Within DFT-r2SCAN, Mg$_2$NiCo$_2$Se$_5$ (I-4m2) is found to have a formation energy of -0.71 eV atom⁻¹.